{"compound": "PtTa2S6", "space_group": "C2/m, No. 12", "system": "point defect Sb_{S} (site 2 of 3), site fraction 1/18", "method": "MACE-MPA-0 (machine-learned potential)", "remark": "doubtful: it includes the strain energy of another functional's geometry", "ΔE_sub [eV]": 1.20}
{"compound": "Sn4PtS10", "space_group": "P-3m1, No. 164", "system": "point defect P_{S} (site 3 of 5), site fraction 1/30", "method": "MACE-MPA-0+D3(BJ) (machine-learned potential)", "ΔE_sub [eV]": 1.91}